NbMoCoAl9 (space group P312), Zn substituting for Al (site 3 of 4), 1 in 27 by DFT-LDA -> density of electronic states g(E) within roughly 0.4 eV on either side of the Fermi level 0.706 states/eV per atom
Mg2ZrTiN4 (space group P2/m), Sc substituting for Zr, 1 in 4 by r2SCAN meta-GGA -> unit-cell edge length a 5.357 angstrom, length of lattice vector b 3.111 angstrom, c 5.387 angstrom, ⟨d⟩ from the doped site to its 6 NNs 2.189 angstrom, lattice volume change on a per-atom basis -0.599 %
Sr₂Pd (100) (space group #140), 3.7 Å film by DFT (PBEsol) -> surface formation energy 0.62 J/m^2
zinc blende aluminum monophosphide (space group #216) by DFT (PBEsol) -> ε_∞ (isotropic average) 8.320, isotropically averaged refractive index n(λ → ∞) 2.884, birefringence n_∥ − n_⊥ relative to the optic axis 0.000 [lab value: electronic permittivity 7.5 (zinc-blende), refractive index 3 (zincblende, 300 K)]
Ba₅V₅O₁₄ (space group #164) by DFT (PBEsol) -> density of electronic states g(E) within roughly 0.4 eV on either side of the Fermi level 0.388 states/eV per atom, spin polarization near the Fermi level 51.13 %, highest spin moment of any atom 1.378 Bohr magnetons
Ni8In2Bi (space group P4/mmm), neutral Ni vacancy (site 3 of 3), 44-atom cell, from the pure elements by BEEF-vdW (remark: doubtful: it includes the strain energy of another functional's geometry) -> defect formation energy 0.25 eV
LiCuGa₂Se₄ (space group #121) by HSE06 hybrid DFT -> unit-cell edge length a 5.544 angstrom, c 11.72 angstrom
Mn2FeGa (space group Fm-3m), (110) surface, 8.2 Å film by HSE06 hybrid DFT -> calculated E_g 0.00 eV
La₆GeSe₅ (010) (space group #12), 19.3 Å film by HISS -> vacuum work function 2.31 eV
scheelite hafnium germanate, vanadium on the germanium site, 1 in 4 by HISS (remark: doubtful) -> calculated largest spacing between adjacent energy levels near the Fermi level 4.200 eV
AuAsTe (010) (space group #8), 4.0 Å film by HSE06 hybrid DFT -> vacuum work function 3.87 eV
calcium molybdenum oxide (space group #15), rhenium on the molybdenum site (Re_Mo), 1 in 4 by DFT (PBEsol) -> energy of substitution 2.46 eV